{"compound": "Sb_Si substitutional defect at the (101) twin boundary in C54-type TiSi2", "system": "1 solute atom per 0.80 nm², axes chosen with a < b < c", "method": "r²SCAN", "remark": "not checked against measurements", "segregation energy from a substitutional site in bulk TiSi2 (negative if bound) (most stable site) [eV]": 0.30}